Ba3Bi2Si3O12 (space group P-3); HSEsol; formation energy -2.64 eV per atom
AgFePdF6 (space group R3); r2SCAN+U; formation energy -1.90 eV per atom